Formula & Symmetry & Theory & Remark & Heat of formation [eV/atom] \\
\hline
TiZr2 & #139 & hybrid DFT (HSE06) & doubtful: it includes the strain energy of another functional's geometry & 0.10 \\